First-principles data

Formula, System, Functional, Remark, Result
bare hexagonal La2O3(0001), "N atom (bonded to 2 C and Hf) of intact adsorbed Hf(NMe2)4, coverage 0.83 per nm²", r2SCAN ΔSCF on r2SCAN+rVV10 geometries, "not checked against measurements; a little less sure, as it converged slowly", shift of the nitrogen 1s binding energy from that of nitrogen bonded to 2 C and one Hf in tetrakis(dimethylamino)hafnium vapour -1.19 eV; final-state relaxation part of the N 1s chemical shift relative to N bonded to 2 C and one Hf in an isolated Hf(NMe2)4 molecule -0.88 eV
a-GeO2, "reaction Ge-O + HBr → Ge-Br + H-O of one molecule with one Ge-O bond, one bond chosen as representative, 1.74 Å long, coordination 4 O at the attacked Ge and 2 Ge at the leaving O, angle at that O 127°", r2SCAN on r2SCAN+rVV10 geometries, not checked against measurements; a learned potential made the glass, ΔE(free molecule + empty glass → pre-reaction complex) -0.22 eV
4H-silicon carbide, "Zn-for-Si substitution, 4H polytype, Si(h) site, q = -1, 1 unpaired electron, no phonon-carrier scattering, defect concentration 1×10²⁰ cm⁻³, directionally averaged", r2SCAN + T-matrix and Boltzmann transport, "this method missed its lab check on dopants that give free carriers; the defect's scattering is probably a little low; leaves out scattering by the defect's spin or reorientation; rough, as its electronic state depends on the k-points", κ_L at 200 K 305 W/(m K); κ_L at 400 K 132 W/(m K); κ_L at 600 K 90.1 W/(m K)
"initially bare Rh(111), after adsorbing 12.1 I per nm²", "reaction I(g) → I(surface), 0.75 nm² cell", rev-vdW-DF2//r2SCAN+rVV10, "r2SCAN+rVV10 missed its lab check; a rebuilt layer, which a real surface needn't reach; r2SCAN+rVV10's magnetism here may be an artefact", mean differential reaction energy over the range from zero to this coverage -2.21 eV